First-principles data

With r²SCAN+rVV10, we obtain for (dimethylamino)dimethyl(3,3,3-trifluoropropyl)silane adsorbed on clean Cu(111) (A = 0.88 nm² per cell) (remark: crowded by its periodic images) a shortest nitrogen–copper distance, from the molecule to the surface of 2.35 Å, a max. Δd/d_0 of the molecule's Si-N bonds on adsorption of 4 % and a sum of the Bader net atomic charges over the adsorbed molecule of -0.04 e.